DFT results

AlSc in Pm-3m, unsupported 1.91-nm-thick nanosheet with (110) faces, made, 8 atomic layers thick, [001] transport at 300 K, states projected onto atom-centered spheres / r2SCAN meta-GGA / share of the ballistic conductance (layer 1 from the top, Al/Sc): 15.0 % / share of the ballistic conductance (layer 2 from the top, Al/Sc): 14.8 % / share of the ballistic conductance (layer 3 from the top, Al/Sc): 11.2 % / share of the ballistic conductance (layer 4 from the top, Al/Sc): 8.9 %
TiSi2 in Fddd, unsupported 3.1-nm-thick nanosheet with (111) faces, made, axes a, b, c in order of increasing length, 50 layers of atoms, two Si-terminated surfaces each truncated 0.28 Å above the next Si layer, T = 300 K, J ∥ [1-10], using atomic-sphere projection weights / r2SCAN meta-GGA (remark: partly reconstructed from the ideal cut) / share of the ballistic conductance (layer 25 from the top, Si): 0.5 %
AlNb3 in Pm-3n, unsupported 1.09-nm-thick nanosheet with (111) faces, made, 15 atomic planes, both outermost planes Al, [10-1] transport at 300 K, from projections onto atom-centered spheres / r2SCAN meta-GGA / share of the ballistic conductance (layer 13 from the top, Al): 0.4 % / share of the ballistic conductance (layer 14 from the top, Nb): 14.6 % / share of the ballistic conductance (layer 15 from the top, Al): 0.6 %
NiSi in Pnma, free-standing 1.11 nm thick (001) film, 16 atomic layers, both faces Si-terminated and cut 0.59 Å above the next Ni layer, with 5.9 N atoms/nm² adsorbed in an ordered layer on the top face, 300 K, current along [010], by projection on atomic spheres / r2SCAN meta-GGA / share of the ballistic conductance (layer 6 from the top, Ni): 7.6 % / share of the ballistic conductance (layer 7 from the top, Ni): 7.6 % / share of the ballistic conductance (layer 8 from the top, Si): 1.9 % / share of the ballistic conductance (layer 9 from the top, Si): 1.8 % / share of the ballistic conductance (layer 10 from the top, Ni): 7.3 % / share of the ballistic conductance (layer 11 from the top, Ni): 7.6 %
Ru2Si in Pnma, free-standing 0.93 nm diameter [010] nanowire, 21 atoms per repeat, as Ru14Si7, 300 K, current along the wire, by projection on atomic spheres / r2SCAN meta-GGA (remark: magnetic here, unlike the bulk, perhaps spuriously; functionals differ widely on its moments; another spin state competes) / share of the ballistic conductance (on the undercoordinated atoms): 83.0 %
Mo in Im-3m, unsupported 1.18-nm-thick nanosheet with (111) faces, made, 13-atomic-layer slab, ordered H adsorption on the top side at 5.8 × 10¹⁴ atoms/cm², conduction along [10-1] at 300 K, site-projected within atomic spheres / r2SCAN meta-GGA / share of the ballistic conductance (layer 12 from the top): 5.2 % / share of the ballistic conductance (layer 13 from the top): 12.3 %
Pt2Si in I4/mmm, free-standing 1.43 nm thick (112) film, 7 atomic layers, 300 K, current along [11-1], by projection on atomic spheres / r2SCAN meta-GGA / share of the ballistic conductance (layer 1 from the top, Pt/Si): 16.7 % / share of the ballistic conductance (layer 2 from the top, Pt/Si): 13.6 % / share of the ballistic conductance (layer 3 from the top, Pt/Si): 13.6 % / share of the ballistic conductance (layer 4 from the top, Pt/Si): 12.3 %
PtAl2 in Fm-3m, free-standing 1.08 nm thick (100) film, 7 atomic layers, both faces Al-terminated, 300 K, current along [011], by projection on atomic spheres / r2SCAN meta-GGA / share of the ballistic conductance (layer 1 from the top, Al): 9.8 % / share of the ballistic conductance (layer 2 from the top, Pt): 20.1 % / share of the ballistic conductance (layer 3 from the top, Al): 8.7 % / share of the ballistic conductance (layer 4 from the top, Pt): 22.6 %
NbP in I41md, free-standing 0.66 nm thick (112) film, 6 atomic layers, unlike faces with the top one Nb-terminated, with 3.4 H atoms/nm² adsorbed in an ordered layer on the top face, 300 K, current along [1-10], by projection on atomic spheres / r2SCAN meta-GGA (remark: very sensitive to the Fermi level) / share of the ballistic conductance (layer 6 from the top, P): 2.8 %
TaP in I4_1md, unsupported 0.57-nm-thick nanosheet with (001) faces, made, 4 atomic planes, asymmetric termination (top: Ta), plus 9 ordered Cl adatoms per nm² on top, 300 K, I ∥ in-plane <100> axis of higher conductance, from atomic-sphere weights / r2SCAN meta-GGA / share of the ballistic conductance (on the adsorbed Cl): 4.0 % / share of the ballistic conductance (layer 1 from the top, Ta): 58.9 % / share of the ballistic conductance (layer 2 from the top, P): 2.6 % / share of the ballistic conductance (layer 3 from the top, Ta): 21.3 % / share of the ballistic conductance (layer 4 from the top, P): 13.1 %
AlOs in Pm-3m, unsupported 3.03-nm-thick nanosheet with (111) faces, made, 35 atomic planes, both outermost planes Al, [10-1] transport at 300 K, from projections onto atom-centered spheres / r2SCAN meta-GGA / share of the ballistic conductance (layer 31 from the top, Al): 0.1 % / share of the ballistic conductance (layer 32 from the top, Os): 5.4 % / share of the ballistic conductance (layer 33 from the top, Al): 0.2 % / share of the ballistic conductance (layer 34 from the top, Os): 6.5 % / share of the ballistic conductance (layer 35 from the top, Al): 0.7 %
TiAl3 in I4/mmm, unsupported 2.97-nm-thick nanosheet with (112) faces, made, TiAl3-type structure, 13 atomic layers, 300 K, conduction along [11-1], from projections on atomic spheres / r2SCAN meta-GGA (remark: magnetic here, unlike the bulk, perhaps spuriously; functionals differ widely on its moments) / share of the ballistic conductance (layer 13 from the top, Al/Ti): 10.2 %
MoP in P-6m2, free-standing 1.66 nm diameter [10-10] nanowire, 84 atoms per repeat, as Mo42P42, 300 K, current along the wire, by projection on atomic spheres / r2SCAN meta-GGA (remark: magnetic here, unlike the bulk, perhaps spuriously; functionals differ widely on its moments) / share of the ballistic conductance (on the undercoordinated atoms): 55.0 %
HfN in Fm-3m, free-standing 1.28 nm diameter [110] nanowire, 36 atoms per repeat, as Hf18N18, 300 K, current along the wire, by projection on atomic spheres / r2SCAN meta-GGA (remark: magnetic here, unlike the bulk, perhaps spuriously; another spin state competes) / share of the ballistic conductance (on the undercoordinated atoms): 59.0 %
Al3Os2 in I4/mmm, suspended 0.77 nm diameter [110]-oriented nanowire, 15 atoms per unit cell, composition Al9Os6, T = 300 K, transport along the wire axis, projected onto atomic spheres / r2SCAN meta-GGA (remark: magnetic here, unlike the bulk, perhaps spuriously; another spin state competes) / share of the ballistic conductance (on the undercoordinated atoms): 100 %